[DFT (r2SCAN)] carbon (No. 227), B on C's site at the perfect 60° dislocation, Burgers vector 1/2⟨110⟩, line along ⟨110⟩, glide plane (111), core structure: glide set, with a 5/7 ring and its core atoms paired along the line, one defect per 10.1 Å of line: nearest-neighbor distance of B at the dislocation core, charge state -1 = 1.58 Å, q_Löwdin(B) at the dislocation core, defect charge q = -1 = 0.00 e, core-centre distance of the minimum-energy site, charge -1 = 1.7 Å, excess Voronoi volume, in the undecorated dislocation core, of the lowest-energy site for defect charge -1 = 23.7 %